DFT results

| crystal | space group | case | functional | lowest HSE06 optical phonon frequency at Γ (negative if imaginary) [cm-1] | HSE06 highest zone-center phonon frequency without the non-analytical correction [cm-1] | minimum phonon frequency over cell-doubling q-points from HSE06 (negative values denote imaginary frequencies) [cm-1] | HSE06 most negative phonon frequency (0 if no imaginary modes) [cm-1] | maximum phonon frequency (HSE06) [cm-1] | first moment of the normalized HSE06 phonon DOS [cm-1] |
|---|---|---|---|---|---|---|---|---|---|
| VO | Pmmn | element: V | harmonic phonons in HSE06 (as a correction to r2SCAN's, with PBEsol+U's Born charges) | 197 | 479 | 137 | 0 | 622 | 350 |
| β-Al2TiO5 | - | - | harmonic phonons in HSE06 (as a correction to r2SCAN's) | 162 | 907 | 87 | 0 | 964 | 459 |